First-principles data

compound & space group & functional & remark & result \\
\hline
RbK2ReO4 & I-4 & r²SCAN & - & lowest optical phonon at the zone centre (negative if imaginary) 79.95 cm⁻¹ \\
TlLiZn3O4 & Cm & DD-r2SCANH+SOC & - & calculated band gap 3.5 eV \\
Sr2GaSi3 & Pmm2 & GGA-PBEsol & - & lowest optical phonon at the zone centre (negative if imaginary) -53.48 cm⁻¹ \\
MgPb3Ga4O10 & P1 & MS-B86bl & doubtful & mean electron effective mass 0.99 electron masses \\